DFT results

## GeSiO4 (space group Cmmm), (010) surface, 6.1 Å film
HSE06@PBE results
calculated band gap E$_g$: 4.40 eV

## HfZrSe$_2$Te$_2$ (space group P3m1), neutral interstitial H atom (H$_{\mathrm{i}}$), 24-atom simulation cell
PBE+D3(BJ) results
max. displacement of host atoms: 0.220 Å

## PtNiGeSi (space group Pmm2)
DFT (PBEsol) results
bulk modulus: 172 GPa

## hexagonal GeO$_2$(0001) surface, thickness t = 7.7 Å
DFT (PBE) results
IP: 8.21 eV

## Cs$_4$Sn$_3$PbF$_{12}$ (space group Im$\bar{3}$m)
SevenNet-0 (machine-learned potential) results
Debye characteristic temperature from elastic data: 214.3 K

## WN(10$\bar{1}$0) surface (space group P6$_3$mc), thickness t = 10.0 Å
DFT-LDA results
surface formation energy: 1.52 J m-2

## TiTaAlC (space group P$\bar{3}$m1), neutral C vacancy (V$_{\mathrm{C}}$) (next to 6 Ti), supercell size: 32 atoms, reference: pure elements
DFT (PBEsol) results
formation energy: 3.10 eV

## TiNb3Al2C2 (space group P3m1), N substituting for C (next to 6 Nb), 1 in 8
r2SCAN meta-GGA results
remark: doubtful
substitution energy: -0.85 eV